DFT results

orthorhombic SnWO4 (tin tungstate) (space group Pnna, No. 52)
functional: r²SCAN+U
net magnetic moment μ: 0.00 Bohr magnetons per atom

trigonal In7Zr10N15 (space group P-3m1, No. 164)
functional: PBEsol
net magnetic moment μ: 0.00 Bohr magnetons per atom